Crystal & Method & Remark & Migration barrier of the pair of substitutional Ti and a vacancy on Ir sites [eV] \\
\hline
Ti diffusion in bulk fcc Ir & PBEsol & the same calculation in r2SCAN missed its lab check & 2.97 \\